First-principles data

Within PBEsol, the (100) surface plane of WMo (P4/nmm, #129) (4.4 Å film) (remark: doubtful) is found to have a density of states within about 0.2 eV of the Fermi level of 0.930 states/eV per atom.
Hf6P3Se4S2 (C2/m, #12) was studied in rev-vdW-DF2, where its volume equals 21.3 Å³/atom.